Compound, Space group, Case, Functional, Remark, Result
rhodium aluminide, No. 221, "titanium atoms randomly occupying aluminum lattice sites, defect-to-lattice-site ratio 6.1:100, corresponding to 12% of the aluminum positions", LDA on PBEsol geometries, -, "g(EF), electronic density of states per atom at the Fermi level 0.40 states/(eV atom)"
zirconium(III) nitride, No. 225, "boron atoms randomly occupying nitrogen lattice sites, defect-to-lattice-site ratio 12.0:100, corresponding to 24% of the nitrogen positions", GGA-PBEsol, -, "g(EF), electronic density of states per atom at the Fermi level 0.29 states/(eV atom)"
Ni3Al, Pm-3m, "randomly placed Ni vacancies, 2.9 per 100 lattice sites, or 4% of the Ni sites, begun with parallel moments", GGA-PBEsol, "any ferromagnetism of this host is weak, and may not be real", "g(EF), electronic density of states per atom at the Fermi level 0.97 states/(eV atom)"
platinum monosilicide, No. 62, "unsupported (001) film with a thickness of 1.79 nm, made, 24 atomic planes, both surfaces ending in Si 0.66 Å above the adjacent Pt plane as cut", r²SCAN, -, "g(EF), electronic density of states per atom at the Fermi level 0.222 states/(eV atom)"
titanium disilicide, No. 63, "randomly distributed O interstitials, 6.1 per 100 lattice sites, begun on the site that a later DFT search found", LDA on PBEsol geometries, -, "g(EF), electronic density of states per atom at the Fermi level 0.34 states/(eV atom)"
Pt₂Al₃, No. 164, "unsupported (10-10) film with a thickness of 2.99 nm, made, 25 atomic planes thick, aluminum outermost on each side", r²SCAN, -, "g(EF), electronic density of states per atom at the Fermi level 0.147 states/(eV atom)"
CuAl2, I4/mcm, "randomly placed S atoms on Al sites, 6.2 per 100 lattice sites, or 9% of the Al sites", GGA-PBEsol, many defects may have changed form on relaxing, "g(EF), electronic density of states per atom at the Fermi level 0.30 states/(eV atom)"
RuAl, Pm-3m, "randomly placed Ge atoms on Al sites, 25.0 per 100 lattice sites, or 50% of the Al sites", r2SCAN on PBEsol geometries, -, "g(EF), electronic density of states per atom at the Fermi level 0.46 states/(eV atom)"
wolfram, No. 229, "unsupported (110) film with a thickness of 1.12 nm, made, 5-atomic-layer slab, ordered H adsorption on the top side at a coverage of 7 × 10¹⁴ atoms/cm²", RPBE on rescaled r2SCAN geometries, -, DOS(EF) normalised by the number of atoms in the conductor 0.739 states/(eV atom)
IrAl, No. 221, "freestanding 2.44-nm-diameter nanowire oriented along the [100] direction, Al₅₂Ir₅₂ per period, 104 atoms in total", PBEsol on rescaled r2SCAN geometries, -, "g(EF), electronic density of states per atom at the Fermi level 0.245 states/(eV atom)"
YSi, Cmcm, "randomly placed Si atoms on Y sites, 6.2 per 100 lattice sites, or 12% of the Y sites", GGA-PBEsol, many defects may have changed form on relaxing, "g(EF), electronic density of states per atom at the Fermi level 0.52 states/(eV atom)"
Ir, Fm-3m, "randomly placed Ge atoms on Ir sites, 5.8 per 100 lattice sites", GGA-PBEsol, -, "g(EF), electronic density of states per atom at the Fermi level 0.89 states/(eV atom)"
Al₃Ir, No. 194, "unsupported (10-10) film with a thickness of 1.94 nm, made, 16 atomic planes thick, aluminum outermost on each side", PBEsol + non-self-consistent spin-orbit coupling on rescaled r2SCAN geometries, partly reconstructed from the ideal cut, "g(EF), electronic density of states per atom at the Fermi level 0.191 states/(eV atom)"
hafnium disilicide, No. 63, "freestanding 0.58-nm-diameter nanowire oriented along the [100] direction, Hf₂Si₄ per period, 6 atoms in total", PBEsol on rescaled r2SCAN geometries, -, "g(EF), electronic density of states per atom at the Fermi level 0.768 states/(eV atom)"
columbium, No. 229, "unsupported (110) film with a thickness of 0.7 nm, made, 3-atomic-layer slab, ordered O adsorption on the top side at a coverage of 6.4 × 10¹⁴ atoms/cm²", RPBE on rescaled r2SCAN geometries, -, DOS(EF) normalised by the number of atoms in the conductor 1.50 states/(eV atom)
cobalt metal, No. 225, "freestanding 1.27-nm-diameter nanowire oriented along the [110] direction, 30 atoms per unit cell", RPBE on rescaled PBEsol geometries, -, "g(EF), electronic density of states per atom at the Fermi level 0.939 states/(eV atom)"
Cu₃Al, No. 59, "freestanding 0.63-nm-diameter nanowire oriented along the [100] direction, a shorter than b, 11 atoms per repeat, as Al₃Cu₈", PBEsol on rescaled r2SCAN geometries, -, "g(EF), electronic density of states per atom at the Fermi level 0.546 states/(eV atom)"
PdSi, Pnma, "free-standing 0.87 nm diameter [010] nanowire, 14 atoms per repeat, as Pd7Si7", PBEsol + non-self-consistent spin-orbit coupling on rescaled r2SCAN geometries, -, "g(EF), electronic density of states per atom at the Fermi level 0.538 states/(eV atom)"